[DFT-PBEsol] cluster of 5 Ru atoms on TiN(111) where the next N layer is replaced in full by NH, minimum-energy configuration found, non-reacted with the surface (remark: the same calculation in r2SCAN+rVV10 missed its lab check; a much lower form may have been missed; rests on an intact structure that is metastable against reacting with the surface; an idealized termination): binding energy per atom against isolated adatoms (positive if bound) = 0.36 eV, energy to detach one atom as an isolated adatom = 0.63 eV, energy per atom relative to the bulk metal = 2.96 eV, binding energy per atom against free atoms (positive if bound) = 4.81 eV
[rev-vdW-DF2] Ir_4 on clean β-Si3N4(0001), minimum-energy configuration found, non-reacted with the surface (remark: the same calculation in r2SCAN+rVV10 missed its lab check; the surface is metastable, as it has a lower form): binding energy per atom against isolated adatoms (positive if bound) = 0.25 eV, energy to detach one atom as an isolated adatom = -0.30 eV, energy per atom relative to the bulk metal = 1.24 eV, binding energy per atom against free atoms (positive if bound) = 6.47 eV, energy to split into adsorbed clusters of 2 and 2 atoms = -0.59 eV
[r2SCAN+rVV10] Cu_5 cluster on the clean α-MoO3(010) surface, minimum-energy configuration found, non-reacted with the surface (remark: this method missed its lab check; an atom lies within the surface; the program warned about an electronic state): binding energy per atom against isolated adatoms (positive if bound) = 0.01 eV
[DFT-PBEsol] tungsten cluster (n = 5) on a bare TaN(100) substrate in the distorted cubic phase, minimum-energy configuration found, non-reacted with the surface (remark: the same calculation in r2SCAN+rVV10 missed its lab check; rests on an intact structure that is metastable against reacting with the surface; a soft, vacancy-free slab, unlike the real crystal): binding energy per atom against isolated adatoms (positive if bound) = 1.99 eV, energy to detach one atom as an isolated adatom = 2.58 eV, energy per atom relative to the bulk metal = 2.08 eV, binding energy per atom against free atoms (positive if bound) = 7.07 eV, energy to split into adsorbed clusters of 3 and 2 atoms = 3.59 eV
[r2SCAN+rVV10] Al6/Cu(100), minimum-energy configuration found, non-reacted with the surface (remark: this method missed its lab check; a larger cell may hold a lower, longer shape): binding energy per atom against isolated adatoms (positive if bound) = 0.27 eV, energy to detach one atom as an isolated adatom = 0.56 eV, energy per atom relative to the bulk metal = -0.32 eV, binding energy per atom against free atoms (positive if bound) = 4.06 eV, energy to split into adsorbed clusters of 4 and 2 atoms = 0.59 eV, energy to split into adsorbed clusters of 3 and 3 atoms = 0.84 eV
[HSE06+D3(BJ)//r2SCAN+rVV10] Ir_2 cluster on the clean α-Al2O3(0001) surface, minimum-energy configuration found, non-reacted with the surface (remark: the same calculation in r2SCAN+rVV10 missed its lab check; the flat form isn't level): binding energy per atom against isolated adatoms (positive if bound) = 1.40 eV, energy to detach one atom as an isolated adatom = 2.81 eV, binding energy per atom against free atoms (positive if bound) = 3.44 eV
[DFT-PBEsol] adsorbed copper cluster of 6 atoms on clean ZrN(100), minimum-energy configuration found, non-reacted with the surface (remark: the same calculation in r2SCAN+rVV10 missed its lab check): binding energy per atom against isolated adatoms (positive if bound) = 0.91 eV, energy to detach one atom as an isolated adatom = 1.25 eV, energy per atom relative to the bulk metal = 0.81 eV, binding energy per atom against free atoms (positive if bound) = 3.26 eV, energy to split into adsorbed clusters of 4 and 2 atoms = 1.83 eV, energy to split into adsorbed clusters of 3 and 3 atoms = 2.21 eV
[DFT-PBEsol] W5/W(110), minimum-energy configuration found, non-reacted with the surface (remark: the same calculation in r2SCAN+rVV10 missed its lab check): binding energy per atom against isolated adatoms (positive if bound) = 0.51 eV, energy to detach one atom as an isolated adatom = 0.53 eV, energy per atom relative to the bulk metal = 1.01 eV, binding energy per atom against free atoms (positive if bound) = 8.13 eV, energy to split into adsorbed clusters of 3 and 2 atoms = 1.29 eV
[r2SCAN+rVV10] Cu3 cluster adsorbed on monolayer MoTe2, minimum-energy configuration found, non-reacted with the surface (remark: this method missed its lab check): binding energy per atom against isolated adatoms (positive if bound) = 0.48 eV, energy to detach one atom as an isolated adatom = 0.91 eV, energy per atom relative to the bulk metal = 1.90 eV, binding energy per atom against free atoms (positive if bound) = 2.24 eV
[r2SCAN+rVV10] adsorbed cobalt cluster of 6 atoms on clean TaC(100), minimum-energy configuration found, non-reacted with the surface (remark: this method missed its lab check; a larger cell may hold a lower, longer shape): binding energy per atom against isolated adatoms (positive if bound) = 0.99 eV, energy to detach one atom as an isolated adatom = 1.02 eV, binding energy per atom against free atoms (positive if bound) = 3.97 eV, energy to split into adsorbed clusters of 4 and 2 atoms = 1.03 eV, energy to split into adsorbed clusters of 3 and 3 atoms = 1.37 eV
[rev-vdW-DF2] Ru2 cluster adsorbed on monolayer MoS2, minimum-energy configuration found, non-reacted with the surface (remark: the same calculation in r2SCAN+rVV10 missed its lab check; a much lower form may have been missed; rests on an intact structure that is metastable against reacting with the surface): binding energy per atom against isolated adatoms (positive if bound) = 0.56 eV, energy to detach one atom as an isolated adatom = 1.12 eV, energy per atom relative to the bulk metal = 3.41 eV, binding energy per atom against free atoms (positive if bound) = 3.75 eV
[DFT-PBEsol] Rh4/Mo(110), minimum-energy configuration found, non-reacted with the surface (remark: the same calculation in r2SCAN+rVV10 missed its lab check): binding energy per atom against isolated adatoms (positive if bound) = 0.17 eV, energy to detach one atom as an isolated adatom = 0.31 eV, energy per atom relative to the bulk metal = -0.28 eV, binding energy per atom against free atoms (positive if bound) = 6.96 eV, energy to split into adsorbed clusters of 2 and 2 atoms = 0.46 eV
[r2SCAN+rVV10] Ir5/Ag(111), minimum-energy configuration found, non-reacted with the surface (remark: this method missed its lab check; rests on an intact structure that is metastable against reacting with the surface): binding energy per atom against isolated adatoms (positive if bound) = 1.98 eV, energy to detach one atom as an isolated adatom = 2.41 eV, energy per atom relative to the bulk metal = 2.31 eV, binding energy per atom against free atoms (positive if bound) = 5.26 eV, energy to split into adsorbed clusters of 3 and 2 atoms = 3.43 eV
[r2SCAN+rVV10] adsorbed nickel cluster of 2 atoms on clean AlN(10-10), minimum-energy configuration found, non-reacted with the surface (remark: this method missed its lab check): binding energy per atom against isolated adatoms (positive if bound) = 0.61 eV, energy to detach one atom as an isolated adatom = 1.22 eV, energy per atom relative to the bulk metal = 1.40 eV, binding energy per atom against free atoms (positive if bound) = 3.45 eV
[rev-vdW-DF2] Ru_3 cluster on α-cristobalite SiO2(101) (4.9 Si-H/nm²), minimum-energy geometry found, adsorbate–surface reaction allowed (remark: the same calculation in r2SCAN+rVV10 missed its lab check; it reacts with the surface, and a lower structure may well be missing): binding energy per atom against isolated adatoms (positive if bound) = 2.03 eV, energy per atom relative to the bulk metal = 2.86 eV, binding energy per atom against free atoms (positive if bound) = 4.30 eV
[rev-vdW-DF2] a 6-atom Bi cluster on monolayer WSe2, lowest form found, unreacted with the surface (remark: the same calculation in r2SCAN+rVV10 missed its lab check): binding energy per atom against isolated adatoms (positive if bound) = 2.03 eV, energy to detach one atom as an isolated adatom = 2.46 eV, binding energy per atom against free atoms (positive if bound) = 2.37 eV, energy to split into adsorbed clusters of 4 and 2 atoms = 1.24 eV, energy to split into adsorbed clusters of 3 and 3 atoms = 2.38 eV
[RPBE] adsorbed copper cluster of 5 atoms on clean RuO2(110), minimum-energy configuration found, non-reacted with the surface (remark: the same calculation in r2SCAN+rVV10 missed its lab check; the slab's magnetism may be an artefact): binding energy per atom against isolated adatoms (positive if bound) = 0.79 eV, energy to detach one atom as an isolated adatom = 1.09 eV, energy per atom relative to the bulk metal = 0.54 eV, binding energy per atom against free atoms (positive if bound) = 2.50 eV, energy to split into adsorbed clusters of 3 and 2 atoms = 0.80 eV
[r2SCAN+rVV10] Au2/Ta(110), minimum-energy configuration found, non-reacted with the surface (remark: this method missed its lab check): binding energy per atom against isolated adatoms (positive if bound) = -0.04 eV, energy to detach one atom as an isolated adatom = -0.07 eV, energy per atom relative to the bulk metal = -0.91 eV, binding energy per atom against free atoms (positive if bound) = 4.73 eV
[DFT-PBEsol] a 2-atom Ta cluster on Ru(0001), with a quarter layer of O in hcp hollows (2×2), lowest form found, including any reaction with the surface (remark: the same calculation in r2SCAN+rVV10 missed its lab check; it reacts with the surface, and a lower structure may well be missing): binding energy per atom against isolated adatoms (positive if bound) = 1.15 eV, energy per atom relative to the bulk metal = -1.33 eV, binding energy per atom against free atoms (positive if bound) = 10.26 eV
[r2SCAN+rVV10] Co3 cluster adsorbed on the bare WC(0001) surface with W termination, minimum-energy configuration found, non-reacted with the surface (remark: this method missed its lab check): binding energy per atom against isolated adatoms (positive if bound) = 0.06 eV, energy to detach one atom as an isolated adatom = 0.34 eV, binding energy per atom against free atoms (positive if bound) = 4.50 eV
[rev-vdW-DF2] Rh2/H-Si(110), with one H on every top Si atom, minimum-energy geometry found, adsorbate–surface reaction allowed (remark: the same calculation in r2SCAN+rVV10 missed its lab check; it reacts with the surface, and a lower structure may well be missing): binding energy per atom against isolated adatoms (positive if bound) = 0.61 eV, energy per atom relative to the bulk metal = 1.09 eV, binding energy per atom against free atoms (positive if bound) = 5.03 eV
[DFT-PBEsol] a 2-atom Ru cluster on bare bixbyite In2O3(111), lowest form found, including any reaction with the surface (remark: the same calculation in r2SCAN+rVV10 missed its lab check; it reacts with the surface, and a lower structure may well be missing): binding energy per atom against isolated adatoms (positive if bound) = 0.62 eV, energy per atom relative to the bulk metal = 2.31 eV, binding energy per atom against free atoms (positive if bound) = 5.46 eV
[r2SCAN+rVV10] a 6-atom Ni cluster on Al(111), lowest form found, unreacted with the surface (remark: this method missed its lab check; a larger cell may hold a lower, longer shape; rests on an intact structure that is metastable against reacting with the surface): binding energy per atom against isolated adatoms (positive if bound) = 0.53 eV, energy to detach one atom as an isolated adatom = 0.60 eV, energy per atom relative to the bulk metal = 0.46 eV, binding energy per atom against free atoms (positive if bound) = 4.39 eV, energy to split into adsorbed clusters of 4 and 2 atoms = 1.04 eV, energy to split into adsorbed clusters of 3 and 3 atoms = 0.73 eV
[HSE06+D3(BJ)//r2SCAN+rVV10] a 6-atom Cu cluster on bare InP(110), lowest form found, unreacted with the surface (remark: the same calculation in r2SCAN+rVV10 missed its lab check; an atom lies within the surface; may include a change of the surface itself; includes the cost of raising sunken adatoms to the surface; rests on an intact structure that is metastable against reacting with the surface; the program warned about an electronic state): binding energy per atom against isolated adatoms (positive if bound) = 0.51 eV
[rev-vdW-DF2] a 6-atom Rh cluster on graphene, lowest form found, unreacted with the surface (remark: the same calculation in r2SCAN+rVV10 missed its lab check): binding energy per atom against isolated adatoms (positive if bound) = 1.71 eV, energy to detach one atom as an isolated adatom = 2.38 eV, energy per atom relative to the bulk metal = 2.51 eV, binding energy per atom against free atoms (positive if bound) = 3.60 eV, energy to split into adsorbed clusters of 4 and 2 atoms = 3.44 eV, energy to split into adsorbed clusters of 3 and 3 atoms = 4.07 eV
[r2SCAN+rVV10] a 2-atom Cu cluster on Ir(111), lowest form found, unreacted with the surface (remark: this method missed its lab check): binding energy per atom against isolated adatoms (positive if bound) = 0.08 eV, energy to detach one atom as an isolated adatom = 0.16 eV, energy per atom relative to the bulk metal = 0.40 eV, binding energy per atom against free atoms (positive if bound) = 3.74 eV
[r2SCAN+rVV10] Rh_2 cluster on an h-BN monolayer, minimum-energy configuration found, non-reacted with the surface (remark: this method missed its lab check): binding energy per atom against isolated adatoms (positive if bound) = 0.87 eV, energy to detach one atom as an isolated adatom = 1.73 eV, energy per atom relative to the bulk metal = 3.92 eV, binding energy per atom against free atoms (positive if bound) = 1.87 eV
[r2SCAN+rVV10] 5-atom ruthenium cluster supported on monolayer HfS2 in the 1T phase, minimum-energy configuration found, non-reacted with the surface (remark: this method missed its lab check; a larger cell may hold a lower, longer shape; rests on an intact structure that is metastable against reacting with the surface): binding energy per atom against isolated adatoms (positive if bound) = 0.08 eV, energy to detach one atom as an isolated adatom = -0.20 eV, energy per atom relative to the bulk metal = 2.05 eV, binding energy per atom against free atoms (positive if bound) = 4.62 eV
[r2SCAN+rVV10] Mo3 cluster adsorbed on monolayer WS2, minimum-energy configuration found, non-reacted with the surface (remark: this method missed its lab check): binding energy per atom against isolated adatoms (positive if bound) = 1.49 eV, energy to detach one atom as an isolated adatom = 2.29 eV, energy per atom relative to the bulk metal = 3.68 eV, binding energy per atom against free atoms (positive if bound) = 2.30 eV
[r2SCAN+rVV10] adsorbed tungsten cluster of 6 atoms on clean MgO(100), minimum-energy configuration found, non-reacted with the surface (remark: this method missed its lab check): binding energy per atom against isolated adatoms (positive if bound) = 3.54 eV, energy to detach one atom as an isolated adatom = 4.50 eV, energy per atom relative to the bulk metal = 3.44 eV, binding energy per atom against free atoms (positive if bound) = 4.91 eV, energy to split into adsorbed clusters of 4 and 2 atoms = 5.68 eV, energy to split into adsorbed clusters of 3 and 3 atoms = 6.56 eV
[RPBE] a 3-atom Ir cluster on bare CoSi2(111), ending in a Si-Co-Si trilayer, lowest form found, including any reaction with the surface (remark: the same calculation in r2SCAN+rVV10 missed its lab check; it reacts with the surface, and a lower structure may well be missing): binding energy per atom against isolated adatoms (positive if bound) = -0.11 eV, energy per atom relative to the bulk metal = -0.30 eV, binding energy per atom against free atoms (positive if bound) = 6.83 eV